DFT results

formula & symmetry & case & functional & remark & result \\
\hline
(100) Tl$_{3}$Cs$_{2}$Cl$_{5}$ surface & C2/m & thickness t = 20.0 Å & LDA & - & ionization potential 5.35 eV \\
GaInB$_{2}$As$_{4}$ & P1 & neutral Ga$_{\mathrm{As}}$ (next to 3 B), 32-atom cell, chemical potentials of the pure elements & HSE06 & doubtful: it includes the strain energy of another functional's geometry & E$_{f}$ 1.79 eV \\
(11$\bar{2}$0) B$_{4}$PAs$_{2}$Sb surface & R3m & thickness t = 3.4 Å & LDA & doubtful: it includes the strain energy of another functional's geometry & γ$_{surf}$ 1.20 J/m² \\
Al$_{3}$Cu$_{2}$NiHfSc$_{2}$ & Cm & neutral V$_{\mathrm{Al}}$ (site 2 of 2), 27 atoms/cell & r2SCAN & - & density of states within about 0.4 eV of the Fermi energy 0.569 states/eV per atom \\
V4Se3S5 & Cm & - & r2SCAN+D3(BJ) & doubtful: it includes the strain energy of another functional's geometry & mixing energy relative to VSe$_{2}$ and VS$_{2}$ in the P$\bar{3}$m1 structure -0.190 meV atom⁻¹ \\
MnCuSrTe$_{3}$ & P2$_{1}$/m & neutral Mn$_{\mathrm{Cu}}$, 24 atoms/cell & PBEsol & - & average outward movement of the atoms coordinating the defect site 0.024 Å; maximum host-atom displacement Δr$_{max}$ 0.089 Å \\
Au$_{4}$Ta & I4/mmm & - & EAM (force field) & doubtful: it relaxed to a cell whose proportions differ from the given one's by over 8% & lowest ω$_{opt}$(Γ) (< 0 if imaginary) 36.98 cm-1 \\
Hf6CuGa2 & P-62m & neutral Ga vacancy, 27-atom cell, from the pure elements & r2SCAN-L & doubtful: it includes the strain energy of another functional's geometry & E$_{f}$ 3.21 eV \\